Simulation summary

Crystal, Space group, Theory, Energy of formation [eV per atom]
Bi4Hf3S12, C2/m, HSE06+D3, -1.0
SnFe8Se18, P2_1, r²SCAN+rVV10, -0.3
Ru2Ba10O13, Cmmm, r²SCAN, -2.5
Mo3Zn2O8, P6_3mc, r²SCAN+U+rVV10, -1.9